Calculated properties

* Al2AsBNP [Cm, #8]: HSE06 hybrid DFT mean distance from As to its nearest neighbour 2.120 Å
* Al3As2BP2 [Cm, #8]: r2SCAN meta-GGA mean distance from As to its nearest neighbour 2.167 Å, mean distance from P to its nearest neighbour 2.165 Å
* Al3As2BGa2Sb4 [Cm, #8]: r2SCAN meta-GGA mean distance from As to its nearest neighbour 2.157 Å, mean distance from Sb to its nearest neighbour 2.564 Å